DFT results

formula & case & theory & remark & mean energy of the lowest majority-spin Nb d level in the conduction band (above the valence band edge) [eV] & bottom of the lowest majority-spin Nb d level in the conduction band (above the valence band edge) [eV] & top of the lowest majority-spin Nb d level in the conduction band (above the valence band edge) [eV] & filling of the lowest majority-spin Nb d level in the conduction band [%] & share on Nb of the lowest majority-spin Nb d level in the conduction band [%] \\
\hline
Nb-substituted beta-Ga₂O₃ (C2/m, Ga-site fraction 1.67%, dopant concentration 6.3×10²⁰ cm⁻³) & periodic supercell, dopant charge state q = 0, site next to 6 O, undoped r2SCAN cell parameters, site point group m, SOC not included & r2SCAN meta-GGA & not checked against measurements; dopant states pin the Fermi level, so the carrier count is an estimate & 3.80 & 3.79 & 3.80 & 7 & 76 \\